Simulation summary

compound, space group, method, result
KAsH₂, "P2₁/m, #11", G0W0@r²SCAN (with r²SCAN's spin-orbit coupling added), "computed direct bandgap E_g,dir (G0W0 with SOC) 4.08 eV; computed offset of the smallest direct gap above the band gap in G0W0 with SOC 0.00 eV"
NaBiNb₂S₄, "R-3m, #166", r²SCAN+rVV10, formation enthalpy -1.21 eV/atom
Zr₃Ru₃SiAs₂, "P-62m, #189", DFT (r2SCAN), formation enthalpy -1.02 eV/atom
HfReTc, "Imma, #74", DFT (r2SCAN), net magnetic moment μ 0.00 Bohr magnetons per atom